near-interface O vacancy with 2 N substituting for 2 adjacent O in model 2 of a-SiO2 on a-InGaZnO4, 0.4 Å from interface 1 on the amorphous SiO2 side by DFT (r2SCAN) (remark: one site in one model; includes a wider rearrangement of the stack; not checked against measurements) → passivation reaction energy (negative if exothermic) exchanging atoms with N2 molecules and O2 molecules (Fermi level at mid-gap of amorphous InGaZnO4) 7.15 eV
O vacancy next to 2 substitutional N on 2 neighboring O sites, near the interface of amorphous Al2O3 on amorphous InGaZnO4, 1.5 Å from interface 1 on the amorphous InGaZnO4 side by DFT (r2SCAN) (remark: one site in one model; a nearby site is lower; a lower state of another sort isn't counted; a lower structure may be missing; not checked against measurements) → passivation reaction energy (negative if exothermic) exchanging atoms with N2 molecules and O2 molecules (Fermi level at mid-gap of amorphous InGaZnO4) 7.75 eV